scalar-relativistic r2SCAN predicts that the Sb–Te pair (neutral atoms, isolated) (lowest-energy electronic state found) has an energy of the next electron configuration found above the lowest (0.35 Å apart) of 0.01 eV, an energy of the next electron configuration found above the lowest (0.4 Å apart) of 0.58 eV, an energy of the next electron configuration found above the lowest (0.7 Å apart) of 0.27 eV, an energy of the next electron configuration found above the lowest (0.9 Å apart) of 0.02 eV and an energy of the next electron configuration found above the lowest (1 Å apart) of 0.86 eV.
harmonic transition-state theory on optB88-vdW//rev-vdW-DF2 predicts that the reaction RhCl2* → RhCl* + Cl* on Rh(111) precovered with 15.9 Si per nm² (1.01 nm² cell) (remark: the same calculation in rev-vdW-DF2 missed its lab check on clean surfaces' barriers) has a log10 of the backward rate constant in s⁻¹ (300 °C, per site at unit coverages) of 9.9.
DFT (r2SCAN) predicts that an O atom (bonded to 2 Ga and 1 Zn at 1.91 to 1.98 Å) in amorphous indium gallium zinc oxide with an atomic ratio of In:Ga:Zn = 1:2:1 (melt-quench model no. 1, without defects) (remark: such values missed their lab check; a learned potential made the glass) has a quadrupole coupling C_Q of ¹⁷O of 3.50 MHz and a field-gradient asymmetry η of 0.18.
DFT (r2SCAN) predicts that an O atom (bonded to 2 Ga and 1 Zn; 3.72 Å from the defect) at an O vacancy holding two H (charge +2; as one H on metal and a hydroxyl; the missing O was bonded to 2 In, 1 Ga and 1 Zn; nearest metals Ga at 1.9 Å, Zn at 2.1 Å, In at 2.3 Å, In at 2.5 Å and Zn at 3.3 Å) in amorphous InGaZnO4 (cooled at 3 K/ps) (remark: not checked against measurements; a learned potential made the glass; without the cell's charged background, about 0.2 eV higher per unit of positive charge; with the core hole its sign may differ) has an initial-state O 1s binding-energy shift (relative to its element's mean in the defect-free film) of 0.11 eV and an initial-state O 1s binding-energy shift (relative to the same atom without the defect) of 0.08 eV.
PBEsol ΔSCF on r2SCAN+rVV10 geometries predicts that a surface Ru atom (bonded to O and 9 Ru, and to B of the adsorbate; 1.1 Å below the adsorbate-free surface's top heavy atom) beside intact adsorbed BCl3 on Ru(0001)-(2×2) with 0.25 ML of O in hcp sites (adsorbed at an areal density of 0.99/nm²) (remark: its lab check passed, but had no case like this; at best metastable, as a reacted form is lower) has a core-level Ru 3d5/2 binding energy (from the Fermi level, calibrated to one measured line) of 279.91 eV and a core-level Ru 3d5/2 binding-energy shift (relative to the substrate's own line) of -0.08 eV.
a collision-limit estimate on CCSD(T)//PBE0-D3(BJ) with Lindemann falloff predicts that the gas-phase reaction Zn(C2H5)F → Zn(C2H5) + F (remark: not checked against measurements) has a log10 of an upper bound on the rate constant in s⁻¹ (300 °C, in 100 Pa of N2) of -32.1.
rev-vdW-DF2 predicts that an ordered monolayer of the phosphonic acid C10H6F17O3P (R-PO(OH)2 → RPO3H* + H*, R = 1H,1H,2H,2H-perfluorodecyl, H* on a surface anion) on bare α-Al2O3(0001) (2.56 molecules per nm², 1 per cell) (remark: this kind of calculation missed its lab check; such changes were mostly too negative; protons moved, so the layer isn't quite the equation's product; includes a rearrangement of the surface) has a change in work function on coating (the step in the vacuum level, with no band bending) of 1.39 eV.
TASK on r2SCAN geometries predicts that 3C-SiC (F-43m) with Te on 6.25% of the Si sites (3.0×10²¹ cm⁻³) (periodic array of neutral dopants, at the undoped r2SCAN lattice, no spin-orbit coupling) (remark: the same calculation in HSE06 missed its lab check) has a calculated change in the band gap on doping (between the host-like band edges) of -0.242 eV.
DFT (PBEsol) gives rutile-type TiO₂ incorporating 1 Mg on the Ti sublattice and 1 Mg in the interstices per 8 formula units (most stable of the configurations considered, sp. gr. P1, a ≤ b (ideal rutile axes), single domain at 0 K, cell fixed at its stress-free shape and volume) (remark: the same calculation in r2SCAN+rVV10 missed its lab check; undoped rutile TiO2 comes out much too soft) a lowest principal static permittivity of 12.7, a middle principal static permittivity of 46.7 and a highest principal static permittivity of 54.7.
hybrid DFT (HSE06) gives a silicon vacancy (VSi) in alpha-quartz SiO₂ (No. 154) (charge -3, spin 1/2, about C1 symmetry, nucleus: Si with 4 O at 1.57 to 1.66 Å, 3.75 Å from the atom with the most spin) (remark: HSE06, which gave the structure, may spread the hole too far) a net spin on the atom (in its Voronoi cell) of 0.012 electrons, a net s spin on the atom (in its PAW sphere) of 0.003 electrons, a net p spin on the atom (in its PAW sphere) of 0.007 electrons and a net d spin on the atom (in its PAW sphere) of 0.006 electrons.
rev-vdW-DF2//r2SCAN+rVV10 predicts that the reaction Ga* + AlCl3(g) → [1 Al in Ga's place]* + GaCl3(g) at a top Ga atom (originally bonded to 3 O) on bare (010) face of beta-phase Ga₂O₃ (in-plane supercell area: 1.37 nm2) (remark: not checked against measurements; the surface is metastable, as it has a lower form) has a reaction energy of the conversion of -1.15 eV.
CCSD(T)//PBE0-D3(BJ) gives the gas-phase reaction Ag(hfac)(NH3) → Ag(hfac) + NH3 (hfac: hexafluoroacetylacetonato) (remark: not checked against measurements) a bond dissociation enthalpy at 298 K of 107.1 kJ/mol.
r2SCAN+rVV10 gives the reaction CoCp2 → Co(C5H5)* + C5H5* (CoCp2 = bis(cyclopentadienyl)cobalt) at a full inhibitor layer of aniline (bound by aniline → C6H6N* + ½ H2; 5.4 per nm²) on bare Cu(111) (1.48 nm² cell) (remark: not checked against measurements; a surface atom is drawn up, over an unknown barrier; from a constrained structure, not a true saddle) a transition-state energy (relative to the separated reactants) of 3.53 eV, an activation barrier (from the adsorbed state) of 4.11 eV and a shift of the transition-state energy by the inhibitor (inhibited less uninhibited surface, each at its best site) of 3.37 eV.
scalar-relativistic r2SCAN gives the Fe–Ag pair (neutral atoms, isolated) (lowest-energy electronic state found) a highest occupied orbital energy (1.3 Å apart) of -4.05 eV, a highest occupied orbital energy (1.4 Å apart) of -3.40 eV, a highest occupied orbital energy (1.5 Å apart) of -3.85 eV, a highest occupied orbital energy (1.6 Å apart) of -3.95 eV, a highest occupied orbital energy (1.8 Å apart) of -4.08 eV and a highest occupied orbital energy (2 Å apart) of -3.43 eV.
RPBE predicts that the Σ3 (22-1)/(001)[1-10] asymmetric tilt grain boundary in L12 Al3Sc (remark: not checked against measurements) has a work of separation of 1.80 J/m².
DFT (r2SCAN) gives ZrO₂ in the tetragonal P42/nmc structure with Be replacing 3.12% of the cations, charge-balanced by vacancies on 1.56% of the O sites (film constrained in plane to the (111) net of the polar phase, biaxially strained by 0%, own lowest-energy orientation, alloy modeled by one Zr₃₁BeO₆₃ SQS) (remark: not checked against measurements) a shortest edge of the pseudocubic cell of 5.083 Å, a middle edge of the pseudocubic cell of 5.096 Å and a longest edge of the pseudocubic cell of 5.215 Å.